Computed values

We ran DFT-r2SCAN on orthorhombic Zr₂GaSi₂Sb (#63) and found that its bulk modulus B0 is 114 GPa. When Sc2Hf3Pt3Cu2Sn5 (C2) is calculated with DFT-r2SCAN, the bulk modulus B0 is 125 GPa.